Calculations on an ordered monolayer of the thiol C4H10S (R-SH → RS* + H*, R = butyl, H* on a surface anion) on adsorbate-free monoclinic WO₃(001) surface (molecules packed at 1.84 per nm², 1 to a cell) with optB88-vdW on rev-vdW-DF2 geometries (remark: not checked against measurements; protons moved, so the layer isn't quite the equation's product) yield a reaction energy per molecule relative to the uncoated surface and gas-phase molecules (negative = favorable) of -1.37 eV. With rev-vdW-DF2, we obtain for an ordered monolayer of the phosphonic acid C8H19O3P (R-PO(OH)2 → RPO3H* + H*, R = octyl, H* on a surface anion) on adsorbate-free monoclinic HfO₂(001) surface (molecules packed at 2.53 per nm², 2 to a cell) (remark: not checked against measurements; protons moved, so the layer isn't quite the equation's product; includes a rearrangement of the surface) a reaction energy per molecule relative to the uncoated surface and gas-phase molecules (negative = favorable) of -4.27 eV and a SAM formation energy per area vs the unfunctionalized surface and gas-phase precursor (favorable when negative) of -10.8 eV/nm². With optB88-vdW on rev-vdW-DF2 geometries, we obtain for an ordered monolayer of C6H6O (R-OH → RO* + H*, R = phenyl, H* on a surface anion) on α-Al₂O₃ (surface orientation (0001), no adsorbates) (molecules packed at 2.56 per nm², 1 to a cell) (remark: not checked against measurements) a reaction energy per molecule relative to the uncoated surface and gas-phase molecules (negative = favorable) of -2.43 eV. Calculations on an ordered monolayer of the carboxylic acid C3H6O2 (R-COOH → RCOO* + ½ H2, R = ethyl) on pristine W(110) (molecules packed at 4.04 per nm², 2 to a cell) with r2SCAN+rVV10 on rev-vdW-DF2 geometries (remark: not checked against measurements) yield a reaction energy per molecule relative to the uncoated surface and gas-phase molecules (negative = favorable) of -2.37 eV and a bare-substrate work function of 5.02 eV. With r2SCAN+rVV10 on rev-vdW-DF2 geometries, we obtain for an ordered monolayer of the amine C4H11N (R-NH2 → RNH2*, R = butyl) on pristine Co(0001) (molecules packed at 5.44 per nm², 2 to a cell) (remark: not checked against measurements) a reaction energy per molecule relative to the uncoated surface and gas-phase molecules (negative = favorable) of -1.00 eV and a bare-substrate work function of 5.11 eV. With r2SCAN+rVV10 on rev-vdW-DF2 geometries, we obtain for an ordered monolayer of the aminosilane C16H21NSi (O-H* + R-SiMe2(NMe2) → O-SiMe2R* + HNMe2, R = biphenyl-4-yl) on SiO₂(0001) (α-quartz, 9.7 geminal SiOH/nm²) (molecules packed at 1.95 per nm², 2 to a cell) (remark: not checked against measurements) a reaction energy per molecule relative to the uncoated surface and gas-phase molecules (negative = favorable) of -1.27 eV. Calculations on an ordered monolayer of the sulfonic acid C4H10O3S (R-SO3H → RSO3* + ½ H2, R = butyl) on pristine Cu(111) (molecules packed at 5.21 per nm², 2 to a cell) with r2SCAN+rVV10 on rev-vdW-DF2 geometries (remark: not checked against measurements) yield a reaction energy per molecule relative to the uncoated surface and gas-phase molecules (negative = favorable) of -1.48 eV and a bare-substrate work function of 4.95 eV. Calculations on an ordered monolayer of the thiol C2H6S (R-SH → RS* + ½ H2, R = ethyl) on pristine Mo(110) (molecules packed at 4.09 per nm², 2 to a cell) with optB88-vdW on rev-vdW-DF2 geometries (remark: not checked against measurements) yield a reaction energy per molecule relative to the uncoated surface and gas-phase molecules (negative = favorable) of -2.57 eV. With r2SCAN+rVV10 on rev-vdW-DF2 geometries, we obtain for an ordered monolayer of the carboxylic acid C11H5F17O2 (R-COOH → RCOO* + ½ H2, R = 1H,1H,2H,2H-perfluorodecyl) on pristine Ru(0001) (molecules packed at 2.27 per nm², 1 to a cell) (remark: not checked against measurements) a reaction energy per molecule relative to the uncoated surface and gas-phase molecules (negative = favorable) of -2.13 eV and a bare-substrate work function of 5.16 eV. With BEEF-vdW on rev-vdW-DF2 geometries, we obtain for an ordered monolayer of the sulfonic acid C6H6O3S (R-SO3H → RSO3* + H*, R = phenyl, H* on a surface anion) on unmodified Cu₂O (111) surface (molecules packed at 4.84 per nm², 3 to a cell) (remark: not checked against measurements; a non-stoichiometric surface may be more stable; not every molecule is bonded to the surface; protons moved, so the layer isn't quite the equation's product; includes a rearrangement of the surface) a reaction energy per molecule relative to the uncoated surface and gas-phase molecules (negative = favorable) of -1.35 eV. With rev-vdW-DF2, we obtain for an ordered monolayer of the amine C6H7N (R-NH2 → RNH2*, R = phenyl) on bare TiN(100) (3.2 molecules per nm², 2 per cell) (remark: not checked against measurements) a reaction energy per molecule relative to the uncoated surface and gas-phase molecules (negative = favorable) of -1.19 eV, a SAM formation energy per area vs the unfunctionalized surface and gas-phase precursor (favorable when negative) of -3.8 eV/nm² and a bare-substrate work function of 3.18 eV. Calculations on an ordered monolayer of the thiol C18H38S (R-SH → RS* + ½ H2, R = octadecyl) on pristine Ag(111) (molecules packed at 5.56 per nm², 2 to a cell) with rev-vdW-DF2 (remark: not checked against measurements; without the metal adatoms that real thiolates bind) yield a reaction energy per molecule relative to the uncoated surface and gas-phase molecules (negative = favorable) of -2.16 eV and a SAM formation energy per area vs the unfunctionalized surface and gas-phase precursor (favorable when negative) of -12.0 eV/nm². With rev-vdW-DF2, we obtain for an ordered monolayer of the alcohol C12H26O (R-OH → RO* + H*, R = dodecyl, H* on a surface anion) on clean TiO₂ anatase (101) (molecules packed at 5.17 per nm², 2 to a cell) (remark: not checked against measurements; protons moved, so the layer isn't quite the equation's product) a reaction energy per molecule relative to the uncoated surface and gas-phase molecules (negative = favorable) of -1.90 eV and a SAM formation energy per area vs the unfunctionalized surface and gas-phase precursor (favorable when negative) of -9.8 eV/nm². With optB88-vdW on rev-vdW-DF2 geometries, we obtain for an ordered monolayer of the thiol C18H38S (R-SH → RS* + H*, R = octadecyl, H* on a surface anion) on bare wurtzite ZnO(10-10) (molecules packed at 3.98 per nm², 2 to a cell) (remark: not checked against measurements) a reaction energy per molecule relative to the uncoated surface and gas-phase molecules (negative = favorable) of -3.98 eV. With optB88-vdW on rev-vdW-DF2 geometries, we obtain for an ordered monolayer of the thiol C12H26S (R-SH → RS* + ½ H2, R = dodecyl) on bare Au(111) (4.58 molecules per nm², 1 per cell) (remark: not checked against measurements; without the metal adatoms that real thiolates bind; without the herringbone reconstruction) a reaction energy per molecule relative to the uncoated surface and gas-phase molecules (negative = favorable) of -1.89 eV. Calculations on an ordered monolayer of the thiol C8H18S (R-SH → RS* + ½ H2, R = octyl) on pristine Rh(111) (molecules packed at 4.6 per nm², 2 to a cell) with BEEF-vdW on rev-vdW-DF2 geometries (remark: not checked against measurements) yield a reaction energy per molecule relative to the uncoated surface and gas-phase molecules (negative = favorable) of -1.96 eV and a bare-substrate work function of 5.36 eV. With optB88-vdW on rev-vdW-DF2 geometries, we obtain for an ordered monolayer of the silanetriol C11H26O3Si (O-H* + R-Si(OH)3 → O-Si(OH)2R* + H2O, R = undecyl) on β-Si3N4(0001) with 6.0 OH and 6.0 NH per nm² (2 molecules per nm², 1 per cell) (remark: not checked against measurements; the silanes aren't cross-linked) a reaction energy per molecule relative to the uncoated surface and gas-phase molecules (negative = favorable) of -1.91 eV. Calculations on an ordered monolayer of the phosphonic acid C12H27O3P (R-PO(OH)2 → RPO3H* + ½ H2, R = dodecyl) on pristine Ir(111) (molecules packed at 3.93 per nm², 1 to a cell) with BEEF-vdW on rev-vdW-DF2 geometries (remark: not checked against measurements; a thicker slab probably binds a little more strongly) yield a reaction energy per molecule relative to the uncoated surface and gas-phase molecules (negative = favorable) of -1.48 eV.